With r2SCAN meta-GGA, we obtain for ordered RhZn₂Ge₀.₅Si₀.₅ in P-6m2, No. 187 an unscreened Drude plasma energy of 5.69 eV, a smallest eigenvalue of the unscreened plasma frequency tensor of 2.23 eV, a lowest plasmon energy of 17.62 eV, an αs (opaque sample) of 46 %, a VLT (10 nm film) of 30 % and a spectral width of the hyperbolic regime of 0.35 eV.